{"formula": "TaNb₃AsP₃", "sg": "Pmm2", "xc": "OFR2", "density of states N(E) averaged over approximately E_F ± 0.2 eV [states/eV per atom]": 0.126}
{"formula": "NiSc", "sg": "Cmcm", "xc": "AM05", "density of states N(E) averaged over approximately E_F ± 0.2 eV [states/eV per atom]": 0.753, "average band velocity magnitude at E_F [10⁵ m/s]": 3.315}
{"formula": "Mo₂Cu₃Ag₃", "sg": "Amm2", "xc": "r2SCAN+SOC", "density of states N(E) averaged over approximately E_F ± 0.2 eV [states/eV per atom]": 0.826}
{"formula": "ZrCo₂P₂", "sg": "P-3m1", "case": "+3% uniaxial strain along [11-20]", "xc": "HSE06 hybrid DFT", "density of states N(E) averaged over approximately E_F ± 0.2 eV [states/eV per atom]": 0.421, "strain-induced change in total energy [meV atom⁻¹]": 8.403, "tension-positive uniaxial stress [GPa]": 6.750}
{"formula": "Lu₂AgSn", "sg": "Fm-3m", "case": "on the lattice of Y2AgSn", "xc": "AM05", "density of states N(E) averaged over approximately E_F ± 0.2 eV [states/eV per atom]": 0.980, "average band velocity magnitude at E_F [10⁵ m/s]": 3.347}
{"formula": "PdAg₅", "sg": "Cmmm", "case": "+2.4% biaxial strain in the (100) plane", "xc": "r2SCAN+D3(BJ)-ATM", "density of states N(E) averaged over approximately E_F ± 0.2 eV [states/eV per atom]": 0.257, "strain-induced change in total energy [meV atom⁻¹]": 5.538, "mean in-plane stress (negative in compression) [GPa]": 2.038}
{"formula": "ZnAg", "sg": "R-3m", "xc": "BEEF-vdW", "density of states N(E) averaged over approximately E_F ± 0.2 eV [states/eV per atom]": 0.287, "average band velocity magnitude at E_F [10⁵ m/s]": 12.24}
{"formula": "Sr2CuO3", "sg": "Immm", "xc": "r2SCAN+rVV10", "density of states N(E) averaged over approximately E_F ± 0.2 eV [states/eV per atom]": 0.114}
{"formula": "MoCo", "sg": "P4/mmm", "case": "on the lattice of MoIr", "xc": "HSE06 hybrid DFT", "density of states N(E) averaged over approximately E_F ± 0.2 eV [states/eV per atom]": 0.478, "spin polarisation near the Fermi level [%]": 12.30, "max. atomic spin moment m_s [μ_B]": 2.038}
{"formula": "TiZnBi", "sg": "I4/mmm", "xc": "r2SCAN meta-GGA", "density of states N(E) averaged over approximately E_F ± 0.2 eV [states/eV per atom]": 0.567}
{"formula": "Hf₄IrAu", "sg": "P4/mmm", "case": "+3% uniaxial strain along [001], other dimensions held", "xc": "r2SCAN-L", "density of states N(E) averaged over approximately E_F ± 0.2 eV [states/eV per atom]": 0.530, "strain-induced change in total energy [meV atom⁻¹]": 9.481, "tension-positive uniaxial stress [GPa]": 5.312}
{"formula": "TiCo₅", "sg": "Cmmm", "xc": "LDA (VWN)", "density of states N(E) averaged over approximately E_F ± 0.2 eV [states/eV per atom]": 1.060, "spin polarisation near the Fermi level [%]": -44.90, "max. atomic spin moment m_s [μ_B]": 1.340}